First-principles data

At the PBE level, Sr2AgInO4 (space group P4/mmm, No. 123) (constrained to the Ba2AgInO4 lattice) shows a mean distance to the nearest neighbour of 2.245 Å and a mean distance from the Sr site to its 8 nearest neighbours of 2.883 Å.

According to PBE, HfV2H4 (space group I41/a, No. 88) ((100) in-plane biaxial strain of +2%, no out-of-plane cell relaxation) (remark: doubtful) has an energy relative to the unstrained cell of 7.112 meV/atom.

At the MS2 level, Ge2COS (space group Cc, No. 9) (remark: doubtful: it includes the strain energy of another functional's geometry) shows a formation energy of -0.16 eV per atom.

At the PBE level, KScF4 (space group I-4m2, No. 119) shows a formation energy of -3.46 eV per atom.